Simulation summary

[PBEsol+D3(BJ)] Au3Mg2 [P-3m1], Pb atom occupying a Mg lattice site (Pb_Mg), 16.7% Pb: density of states within about 0.4 eV of the Fermi energy = 0.314 states/eV per atom
[PBEsol] CdSn2Te3 [P-3m1], neutral Sn on the Cd site (Sn_Cd), 24-atom cell (remark: doubtful): density of states within about 0.4 eV of the Fermi energy = 0.179 states/eV per atom
[r2SCAN+D3(BJ)] TiVSi4 [Pm]: density of states within about 0.4 eV of the Fermi energy = 0.412 states/eV per atom
[PBEsol] Al2PN [P-4m2]: density of states within about 0.4 eV of the Fermi energy = 0.094 states/eV per atom, E_mix (ref. AlN and AlP, both F-43m) = 274.0 meV per atom